- OH-terminated a-MoO3 (4.1 OH/nm²) as a model for molybdenum native oxide, methoxo(methyl)bis(methylcyclopentadienyl)hafnium adsorbed, 1.46 nm² cell: r2SCAN+rVV10 (remark: not checked against measurements; a lower, reacted state exists; an electron probably moves on adsorption; one patch of a glass that a learned potential made) molecular ΔE_ads (negative for binding) -1.09 eV
- ZnGaInO4 (space group P2/m), S replacing O (SO), with its cations ordered, on the O site with 1 Ga + 3 In neighbours at a mean 2.15 Å, net spin 0 μB at charge +6 and 1 μB at charge +5, in a metastable form at charge +6: r²SCAN (remark: it has rearranged away from the named sites; the same atoms are lower as another defect; one charge is never the lowest (negative U); an unsure charge correction; the carrier changes its orbital on the way; from an extrapolated curve; such barriers missed their lab check, and real ones can be far lower) classical electron-capture energy barrier from the crossing of the configuration-coordinate curves, initial charge +6 0.00 eV, nonradiative electron capture barrier in the Marcus approximation, charge state +6 before capture 0.00 eV, classical barrier for hole capture at charge state +5 (configuration-coordinate diagram) 0.48 eV, Eb (Marcus), hole capture, q = +5 0.34 eV